Simulation summary

crystal	system	method	remark	result
CH₃C(CH₃)NH₂(a) → CH₃C(CH₂)NH₂(a) + H(a) on the Rh(111) facet	-	rev-vdW-DF2	this method missed its lab check	transition-state energy relative to the adsorbed reactant 0.57 eV
reaction Rh(acac)3* → Rh(acac)2* + acac* on Si-terminated MnP-type RhSi(011) (axes b < a < c) precovered with 2.5 N(CH3)2 per nm²	1.58 nm² cell, acac: acetylacetonate	r2SCAN+rVV10//rev-vdW-DF2	the same calculation in rev-vdW-DF2 missed its lab check on clean surfaces' barriers; a lower path may have been missed	transition-state energy relative to the adsorbed reactant 0.90 eV
splitting of chemisorbed C₂H₅ into adsorbed C₂H₄ and a hydrogen adatom on Al-terminated RuAl(100)	-	rev-vdW-DF2	this method missed its lab check	transition-state energy relative to the adsorbed reactant 1.22 eV
dissociation step *CCHC(O)CCHC → *CCHC(C)O + *CHC on the (110) facet of Mo	-	r2SCAN+rVV10//rev-vdW-DF2	the same calculation in rev-vdW-DF2 missed its lab check	transition-state energy relative to the adsorbed reactant 0.63 eV
Si₂Cl₆* → SiCl₂SiCl₃* + Cl* on the Si-terminated (101̄1) surface of hexagonal MoSi₂	-	RPBE//rev-vdW-DF2	the reactant is unbound in this method, so this means little	transition-state energy relative to the adsorbed reactant 1.17 eV
the reaction Al(C2H5)3Cl* → Al(C2H5)3* + Cl* on Al/Rh-terminated RhAl(110)	-	r2SCAN+rVV10//rev-vdW-DF2	the same calculation in rev-vdW-DF2 missed its lab check; the barrier may be too low, as DFT didn't follow the whole path	transition-state energy relative to the adsorbed reactant 0.39 eV
the reaction (Cp)* → CHCHCHCHCH* on Co(0001)	-	r2SCAN+rVV10//rev-vdW-DF2	the same calculation in rev-vdW-DF2 missed its lab check	transition-state energy relative to the adsorbed reactant 0.94 eV
the reaction SiHI3* → SiHI2* + I* on Si-terminated Mo3Si(110)	-	optB88-vdW//rev-vdW-DF2	the same calculation in rev-vdW-DF2 missed its lab check; it probably has a faster way to split	transition-state energy relative to the adsorbed reactant 0.31 eV; energy of the activated complex relative to the reactant in the gas phase -1.99 eV
CH₃NHCH(a) → CH₃NHC(a) + H(a) on the Ru(0001) facet	-	rev-vdW-DF2	this method missed its lab check	transition-state energy relative to the adsorbed reactant 0.11 eV
the reaction SiI2* → SiI* + I* on Si-terminated IrSi(011) (axes b < a < c)	-	r2SCAN+rVV10//rev-vdW-DF2	the same calculation in rev-vdW-DF2 missed its lab check	transition-state energy relative to the adsorbed reactant 0.28 eV; energy of the activated complex relative to the reactant in the gas phase -3.57 eV
*W(CH₂) → *W + *CH₂ on W(110)	-	RPBE//rev-vdW-DF2	-	transition-state energy relative to the adsorbed reactant 0.22 eV
transfer of one CH₃ group from adsorbed Al(Me-amd)(CH₃)₂ to the Al/Ni-terminated NiAl(110) surface to leave adsorbed Al(Me-amd)(CH₃)	Me-amd: N,N'-dimethylacetamidinate	r2SCAN+rVV10//rev-vdW-DF2	the same calculation in rev-vdW-DF2 missed its lab check	transition-state energy relative to the adsorbed reactant 0.23 eV; energy of the activated complex relative to the reactant in the gas phase -1.32 eV
splitting of CH₃NH₂* into CH₃* and NH₂* on the Al₃Ti(110) surface with aluminum as the outermost layer	-	RPBE//rev-vdW-DF2	-	transition-state energy relative to the adsorbed reactant 1.88 eV; energy of the activated complex relative to the reactant in the gas phase 1.30 eV
CH₂C(CH₂)O(a) → CH₂C(CH)O(a) + H(a) on the Cu(111) facet	-	r2SCAN+rVV10//rev-vdW-DF2	the same calculation in rev-vdW-DF2 missed its lab check	transition-state energy relative to the adsorbed reactant 1.62 eV
the reaction RuCl3* → RuCl2* + Cl* on Ru/Si-terminated CsCl-type RuSi(110)	-	RPBE//rev-vdW-DF2	the saddle has no imaginary mode on a rigid slab	transition-state energy relative to the adsorbed reactant 0.51 eV
the reaction Mo(NH2)(HF)F3* → Mo(NH2)F3* + HF* on Mo/N-terminated β-Mo2N(001)	-	optB88-vdW//rev-vdW-DF2	the same calculation in rev-vdW-DF2 missed its lab check	transition-state energy relative to the adsorbed reactant 0.13 eV